DFT results

We ran DFT (PBEsol) on In₂GaAl₂P₅ (I4̄m2, No. 119) (shear strain of +0.75% between the [110] and [001] directions) and found that its static ε_r is 12.